1. C13H9NO2 (space group P2_1, monoclinic): r²SCAN+rVV10 shifted to the HSE06 gap refractive index extrapolated to infinite wavelength 1.93, ε_inf 3.71, n(589 nm) 2.04, static electronic birefringence 0.584, birefringence (λ = 589 nm) 0.740, Abbe number 9.8
2. Ag2PuBr8 (space group C2/m): r²SCAN+rVV10 shifted to the HSE06 gap refractive index extrapolated to infinite wavelength 2.14, ε_inf 4.58, n(589 nm) 2.14, static electronic birefringence 0.432, birefringence (λ = 589 nm) 1.023, direct optical absorption onset E_onset at 1 μm⁻¹ 1.83 eV